DFT results

Task: estimate the PBE result for MgRhAs2 (magnesium rhodium arsenide) [R3m, No. 160].
Answer: average volume per atom 23.9 Å³/atom